First-principles data

When BiSbTe3 in P3m1, trigonal (+4.5% uniaxial strain along [11-20]) is calculated with r2SCAN+D3(BJ), the calculated VBM–CBM gap is 0.17 eV. We ran DFT-PBE on Hf4ZrCN4 in R3m, rhombohedral (-2% biaxial strain in the (0001) plane) and found that its mean atomic volume is 11.7 Å^3/atom.